Computed values

With TASK, we obtain for the oxygen vacancy near the interface between Al₂O₃ and As-terminated In₀.₅Ga₀.₅As(001) (5.2 Å into amorphous Al₂O₃ from interface 1, the upper As-terminated In₀.₅Ga₀.₅As(001) face against Al₂O₃, site bonded to 3 Al) (remark: one site in one model; not converged with the cell's size; a lower structure may be missing; the same calculation in HSE06 missed its lab check) a thermodynamic charge transition level ε(+2/0) referenced to the In₀.₅Ga₀.₅As valence band maximum of 0.80 eV.
Calculations on the reactant complex of the gas-phase oxidative addition PtCl2(CO) + Cl2 → PtCl4(CO) (singlet) with ωB97X-D3(BJ) yield an entropy with respect to the infinitely separated reactants (298 K, 1 bar) of -143.7 J/(mol K) and a net Hirshfeld charge on the first reactant moiety of -0.22 e.
Calculations on substitutional cobalt on the indium site (Co_In) in zinc-blende indium arsenide (F4̄3m, no. 216) (defect charge -1, spin magnetic moment 3 μB) with DFT (r2SCAN) yield a Co displacement from the ideal lattice site of 0.01 Å.
Calculations on the etch reaction CdF2(s) + CO(g) → CdF2(CO)(g) of solid CdF₂ (Fm-3m) with ωB97M-V//r2SCAN+rVV10 (remark: only r2SCAN+rVV10 has a lab check's verdict) yield a total reaction energy per atom removed of 3.00 eV.
With DFT (r2SCAN), we obtain for (V_N + F) near the interface of GaN(0001) with overlying HfO₂ (1.5 Å deep in GaN, interface 1, Ga-face (0001) GaN/HfO₂) (remark: one site in one model; includes a wider rearrangement of the stack; its depth differs with its charge; not checked against measurements) an energy required to remove the F atom to a free neutral atom at fixed defect charge 0 of 5.44 eV.
Calculations on the etch step COF2(g) → COF (on 1 Mg and 1 O) + F (on 2 Mg), with the surface's Mg-O parted (COF2 breaking its C-F bond) on clean MgO(100) (in-plane cell area of 1.41 nm²) with r2SCAN+rVV10 (remark: the saddle covers only a later part of the step; the saddle may be that of another motion; charges from the smooth valence density) yield a summed Bader partial charge of the atoms supplied by the gas (transition state) of -0.42 e.
Calculations on an unsupported Ø 1.01 nm nanowire with [100] axial orientation, made of tetragonal titanium aluminide (TiAl) (P4/mmm, no. 123) (indexed on the four-atom cell, periodic unit of 20 atoms (Al₁₀Ti₁₀), 300 K, current along the nanowire) with PBEsol on rescaled r2SCAN geometries (remark: not checked against measurements) yield a Sharvin conductance at a Fermi-level offset of -0.2 eV of 3.70 G₀, a Sharvin conductance at a Fermi-level offset of -0.1 eV of 3.70 G₀, a Sharvin conductance at a Fermi-level offset of +0.1 eV of 3.90 G₀ and a Sharvin conductance at a Fermi-level offset of +0.2 eV of 4.79 G₀.
With rev-vdW-DF2, we obtain for Ru(acac)3 adsorbed on Al-terminated RuAl(100) precovered with 22.3 Ru per nm² (1.61 nm² cell, acac: acetylacetonate) (remark: the search may have missed a lower arrangement of the layer) a shortest Ru(adsorbate)–Ru(surface) bond length of 2.61 Å, a minimum bond length from adsorbed-species carbon to surface ruthenium of 2.12 Å, a minimum bond length from adsorbed-species oxygen to surface ruthenium of 1.96 Å, a max. C-C bond length (adsorbate) of 1.52 Å, a maximum Ru-O bond length within the adsorbate of 2.13 Å and a maximum C-O bond length within the adsorbate of 1.40 Å.
With hybrid DFT (HSE06), we obtain for substitutional palladium on the hafnium site (Pd_Hf) in baddeleyite-type hafnium oxide (charge +1, spin 1/2, about C1 symmetry, nucleus: Hf with 7 O at 2.04 to 2.32 Å, 2.32 Å from the atom with the most spin) (remark: hardly checked against measurements for such a metal; the isotropic part lacks core polarization) a ¹⁷⁷Hf Fermi contact hyperfine interaction of -12.0 MHz and a dipolar ¹⁷⁷Hf hyperfine coupling constant T (A∥ = a_iso + 2T) of -0.60 MHz.
Calculations on La on Si's site with added H near the interface of nitrided SiO2 on the polar faces of 4H-SiC (nitrided SiO₂/4H-SiC interface 1 (Si face, (0001)), 2.9 Å into the 4H-SiC) with hybrid DFT (HSE06) (remark: one site in one model; a broken-symmetry spin state; not checked against measurements) yield an energy required to remove the H atom to a free neutral atom at fixed defect charge +2 of 2.00 eV.
Calculations on the gas-phase ligand exchange AlF3 + SiH(CH3)3 → AlHF2 + SiF(CH3)3 with PW6B95-D3(BJ)//ωB97X-D3(BJ) (remark: not checked against measurements; the saddle lies below the separated products) yield a ΔH‡ (298 K, singlet path, vs. separated reactants) of 2.5 kJ/mol.
With ωB97M-V/SMD//B3LYP-D4 with no outer waters, we obtain for aqueous [Ba(C6H4O2)(OH)(H2O)6]⁻ (distorted capped square antiprismatic, singlet, ligand bound by 2 phenolic O; ligand, in any protonation state: catecholate) a highest occupied orbital eigenvalue εH of -7.005 eV, an ε_LUMO (orbital may be diffuse) of 0.407 eV, a continuum solvation free energy ΔG_solv of -385.8 kJ/mol and a molecular dipole moment referenced to the center of mass of 18.38 D.
Calculations on substitutional sodium on the cadmium site (Na_Cd) in cubic CdMg₃Te₄ (P4̄3m, no. 215) (ordered phase of the alloy) with r2SCAN+rVV10 with HSE06 band edges + a polaron self-interaction correction (remark: not converged with the cell's size; such peaks were too low in GaN; this method missed its lab check on levels) yield a vertical emission energy for radiative electron capture by the 0 state of 1.68 eV.
Calculations on an O atom (bonded to H and C, and to Al of the surface; accepting an H bond from O, donating an H bond to O) of intact adsorbed EtOH on hydroxylated (11̄02) surface of α-Al₂O₃ with OH coverages of 4.1 nm⁻² (terminal) and 4.1 nm⁻² (bridging) (at a coverage of 0.82/nm²) with HSE06 ΔSCF on r2SCAN+rVV10 geometries yield an EB(O 1s) (adsorbate-free surface E_vac = 0, calibrated to one experimental line) of 538.27 eV and a ΔBE(O 1s) vs. the substrate peak of 2.51 eV.
Calculations on an isolated Ta adatom on the bare NiAl(110) surface with transition-state theory on rev-vdW-DF2 with r2SCAN+rVV10's prefactor (remark: the same calculation in r2SCAN+rVV10 missed its lab check on barriers) yield an adatom hop rate per path along the easy diffusion direction at 25 °C of 0.011 s⁻¹, an adatom hop rate per path along the easy diffusion direction at 100 °C of 11 s⁻¹, an adatom hop rate per path along the easy diffusion direction at 250 °C of 28000 s⁻¹ and an adatom hop rate per path along the easy diffusion direction at 400 °C of 2.1e+06 s⁻¹.
Calculations on the aqueous conversion of [Fe(C6H19N4)(OH)(H2O)2]³⁺ (distorted octahedral, sextet, ligand bound by 3 amine N, protonated at amine N) to [Fe(C6H20N4)(OH)2(H2O)]³⁺ (square pyramidal, sextet, ligand bound by 2 amine N, protonated at amine N ×2) (balanced by liquid water; ligand, in any protonation state: triethylenetetramine) with r2SCAN-D4/SMD//B3LYP-D4 with no outer waters (remark: not checked against measurements) yield a standard-state Gibbs free energy change (25 °C) of 11.2 kJ/mol.